Calculated properties

amorphous InGaZnO_x (In/Ga/Zn molar ratio 3/2/1), In atom (with a share of the trapped electrons; neighbours O at 2.06, 2.20, 2.25, 2.26 and 2.42 Å; nearest metal In at 2.93 Å; 3.33 Å from the defect) at an O vacancy holding one H (charge -1; as H on metal; the missing O was bonded to 2 In and 1 Ga; nearest metals Ga at 1.9 Å, In at 2.3 Å, In at 2.3 Å, In at 3.3 Å and In at 3.5 Å) by LAK on r2SCAN geometries (remark: such values missed their lab check, which had only other elements; a learned potential made the glass; it may ionize in a larger cell; metals trap two of the electrons, and in HSE06 such forms are almost never as stable as charge +1) -> C_Q(¹¹⁵In) -171 MHz, EFG asymmetry parameter η 0.69